PBEsol run on MgCd₅S₃Se₃ [Pm, #6], V_Se⁰ defect (next to 4 Cd), periodic cell with 24 atoms finished: mean radial shift ⟨Δr⟩ of the defect's first neighbours (negative if inward) = -0.283 Å, maximum host-atom displacement = 0.708 Å
PBE run on monoclinic HfO2 [P21/c], neutral O vacancy (4-fold site), 24-atom cell finished: mean radial shift ⟨Δr⟩ of the defect's first neighbours (negative if inward) = -0.004 Å, maximum host-atom displacement = 0.055 Å
PBEsol run on W5Ge4Si6 [P1], neutral Ge vacancy (site 1 of 4), 30-atom cell finished: mean radial shift ⟨Δr⟩ of the defect's first neighbours (negative if inward) = -0.054 Å, maximum host-atom displacement = 0.206 Å
PBE+D3(BJ) run on TiPtSe4 [P-3m1], neutral Ti vacancy, 36-atom cell finished: mean radial shift ⟨Δr⟩ of the defect's first neighbours (negative if inward) = -0.060 Å, maximum host-atom displacement = 0.228 Å
PBEsol run on PdCoO₂ delafossite, V_O⁰ defect, periodic cell with 28 atoms finished: mean radial shift ⟨Δr⟩ of the defect's first neighbours (negative if inward) = -0.099 Å, maximum host-atom displacement = 0.193 Å
PBE run on palladium diarsenide [Pa-3, #205], V_Pd⁰ defect, periodic cell with 24 atoms finished: mean radial shift ⟨Δr⟩ of the defect's first neighbours (negative if inward) = -0.125 Å, maximum host-atom displacement = 0.147 Å
PBE run on BaSr₂P₂O₈ [R-3m, #166], V_P⁰ defect, periodic cell with 26 atoms finished: mean radial shift ⟨Δr⟩ of the defect's first neighbours (negative if inward) = -0.339 Å, maximum host-atom displacement = 1.760 Å
PBE run on ordered In₀.₅Ga₀.₂₅Al₀.₂₅P [Pmm2, #25], V_Al⁰ defect, periodic cell with 32 atoms finished: mean radial shift ⟨Δr⟩ of the defect's first neighbours (negative if inward) = -0.061 Å, maximum host-atom displacement = 0.095 Å
PBEsol run on CdZnAsCl [R3m, #160], V_Zn⁰ defect, periodic cell with 28 atoms finished: mean radial shift ⟨Δr⟩ of the defect's first neighbours (negative if inward) = -0.319 Å, maximum host-atom displacement = 0.320 Å
PBE run on Ba₂ZrNbO₆ [P4/mmm, #123], V_Ba⁰ defect, periodic cell with 30 atoms finished: mean radial shift ⟨Δr⟩ of the defect's first neighbours (negative if inward) = 0.075 Å, maximum host-atom displacement = 0.145 Å
PBEsol run on InGaAlAs3 [P3m1], neutral Ga-on-Al antisite, 24-atom cell finished: mean radial shift ⟨Δr⟩ of the defect's first neighbours (negative if inward) = 0.007 Å, maximum host-atom displacement = 0.013 Å
PBEsol run on Au₂Pb [I4₁/amd, #141], Pb_Au⁰ defect, -0.8% biaxial strain in the (001) plane, 24-atom supercell finished: mean radial shift ⟨Δr⟩ of the defect's first neighbours (negative if inward) = 0.087 Å, maximum host-atom displacement = 0.158 Å
PBE run on Ga3Al2As5 [Cm], neutral As vacancy (site 2 of 3), 30-atom cell finished: mean radial shift ⟨Δr⟩ of the defect's first neighbours (negative if inward) = -0.231 Å, maximum host-atom displacement = 0.372 Å
PBEsol run on olivine-type magnesium thioaluminate, V_Mg⁰ defect, periodic cell with 28 atoms finished: mean radial shift ⟨Δr⟩ of the defect's first neighbours (negative if inward) = 0.043 Å, maximum host-atom displacement = 0.183 Å
PBE run on Ti₃NbCN₃ [R3m, #160], V_Ti⁰ defect (site 1 of 3), periodic cell with 32 atoms finished: mean radial shift ⟨Δr⟩ of the defect's first neighbours (negative if inward) = 0.077 Å, maximum host-atom displacement = 0.092 Å
PBEsol run on ordered Na₀.₅Li₀.₅YO₂ [P2₁, #4], Li_Na⁰ defect, periodic cell with 32 atoms finished: mean radial shift ⟨Δr⟩ of the defect's first neighbours (negative if inward) = -0.093 Å, maximum host-atom displacement = 0.104 Å